DFT results

* O interstitial near the amorphous Al2O3/amorphous In3GaZn2O8 interface, 0.3 Å into the amorphous Al2O3 from interface 1, bonded to 3 Al at charge 0, bonded to 3 Al + 1 In at charge -2, Fermi level at the VBM of amorphous In3GaZn2O8, against O2 molecules: HSE06 (remark: one site in one model; the defect moves or rebonds away from this site; its depth differs with its charge; not checked against measurements) formation energy (charge -1) 3.48 eV
* (001) facet of monoclinic HfO2 hydroxylated to 7.6 bridging OH sites per nm², band of the O-H stretch of OH bonded to two Hf (4 modes per cell), cell area 1.1 nm²: HSE06-D3(BJ) mean length of the stretching bonds 0.957 Å